Calculated properties

Cl1 Na1 O6 Ra2 (space group Fm-3m) was studied in PET-MAD-S 1.6 (machine-learned potential) (remark: without LO-TO splitting), where its highest optical phonon frequency at Γ equals 667 1/cm.

Ta2FeCoCu4 (space group Cmmm) was studied in EAM (force field) (remark: without LO-TO splitting), where its highest optical phonon frequency at Γ equals 280 1/cm.

Within r2SCAN meta-GGA, TaPd2 (space group I4/mmm) (remark: without LO-TO splitting) is found to have a highest optical phonon frequency at Γ of 218 1/cm.

Mg1 S3 Zn2 (space group P63mc) was studied in DFT (PBEsol) (remark: without LO-TO splitting), where its highest optical phonon frequency at Γ equals 410 1/cm.

Within r2SCAN meta-GGA, La3 Mn1 Sb1 (space group P4mm) (remark: doubtful; without LO-TO splitting) is found to have a highest optical phonon frequency at Γ of 244 1/cm.

Hf1 Lu3 Pd4 (space group Cm) (+1.6% uniaxial strain along [001]) was studied in r2SCAN meta-GGA (remark: without LO-TO splitting), where its highest optical phonon frequency at Γ equals 161 1/cm.

Within PET-MAD-S 1.6 (machine-learned potential), Pt2 Zr3 (space group P-3m1) (remark: doubtful: it relaxed to a cell whose proportions differ from the given one's by over 8%; without LO-TO splitting) is found to have a highest optical phonon frequency at Γ of 185 1/cm.

La5LuIn2N2 (space group I4/mmm) was studied in DFT (PBEsol) (remark: without LO-TO splitting), where its highest optical phonon frequency at Γ equals 402 1/cm.